Computed values

- chlorine adatom layer on the RuAl(110) surface exposing both aluminum and ruthenium, surface cell area 1.01 nm²: rev-vdW-DF2 (remark: not checked against measurements; at best metastable in rev-vdW-DF2; a forced packing, past saturation; lies above a mixture of thinner and denser layers in rev-vdW-DF2) mean formation energy per adsorbate (12.8 per nm², against Cl2(g)) -1.41 eV